BEEF-vdW predicts that Ca3Zn in Cmcm (remark: doubtful: it includes the strain energy of another functional's geometry) has an energy of formation of -0.14 eV/atom.